* LaMn<sub>2</sub>AmO<sub>6</sub> in Pmc2<sub>1</sub>: r2SCAN+U shifted to the HSE06 gap computed absorption onset energy minus bandgap 0.63 eV, direct absorption edge (α = 10 μm⁻¹) 2.69 eV, direct-transition absorption coefficient α(589 nm) 3.4 per μm, ideal solar cell efficiency η (thickness L = 0.5 μm, direct absorption) 14.1 %
* Li2MnN2 in P-3m1: r2SCAN shifted to the HSE06 gap computed absorption onset energy minus bandgap 0.24 eV, direct absorption edge (α = 10 μm⁻¹) 2.42 eV, direct-transition absorption coefficient α(589 nm) 0.030 per μm, ideal solar cell efficiency η (thickness L = 0.5 μm, direct absorption) 15.4 %
* BaVO<sub>3</sub> in C222<sub>1</sub>: r2SCAN+U shifted to the HSE06 gap computed absorption onset energy minus bandgap 0.28 eV, direct absorption edge (α = 10 μm⁻¹) 2.60 eV, direct-transition absorption coefficient α(589 nm) 0.00 per μm, ideal solar cell efficiency η (thickness L = 0.5 μm, direct absorption) 13.0 %
* LaCuMgS<sub>3</sub> in P2<sub>1</sub>/m: r2SCAN shifted to the HSE06 gap computed absorption onset energy minus bandgap 0.40 eV, direct absorption edge (α = 10 μm⁻¹) 3.44 eV, direct-transition absorption coefficient α(589 nm) 0.41 per μm, ideal solar cell efficiency η (thickness L = 0.5 μm, direct absorption) 14.8 %
* Nd<sub>3</sub>AgSiSe<sub>7</sub> in P6<sub>3</sub>: r2SCAN+rVV10 shifted to the HSE06 gap (remark: 4f levels left out) computed absorption onset energy minus bandgap 0.52 eV, direct absorption edge (α = 10 μm⁻¹) 3.20 eV, direct-transition absorption coefficient α(589 nm) 0.00 per μm, ideal solar cell efficiency η (thickness L = 0.5 μm, direct absorption) 8.7 %
* arsenopyrite-type RhP<sub>2</sub>: r2SCAN shifted to the HSE06 gap computed absorption onset energy minus bandgap 0.58 eV, direct absorption edge (α = 10 μm⁻¹) 1.62 eV, direct-transition absorption coefficient α(589 nm) 24 per μm, ideal solar cell efficiency η (thickness L = 0.5 μm, direct absorption) 16.0 %
* Rb<sub>2</sub>Pt<sub>3</sub>Te<sub>4</sub> in Fmmm: r2SCAN+rVV10 shifted to the HSE06 gap computed absorption onset energy minus bandgap 0.24 eV, direct absorption edge (α = 10 μm⁻¹) 2.14 eV, direct-transition absorption coefficient α(589 nm) 6.8 per μm, ideal solar cell efficiency η (thickness L = 0.5 μm, direct absorption) 23.8 %
* YCu<sub>3</sub>Se<sub>3</sub> in R-3: r2SCAN shifted to the HSE06 gap computed absorption onset energy minus bandgap 0.28 eV, direct absorption edge (α = 10 μm⁻¹) 2.67 eV, direct-transition absorption coefficient α(589 nm) 0.45 per μm, ideal solar cell efficiency η (thickness L = 0.5 μm, direct absorption) 17.0 %